According to r2SCAN meta-GGA, an ordered alloy with indium at a site fraction x = 1/16 on the tungsten sublattice of W (space group Im-3m, no. 229) (W15In cell in Pm-3m, no net charge) (remark: good to about 1 Å³) has a volume change per In atom (from the pure host) of 3.5 Å³.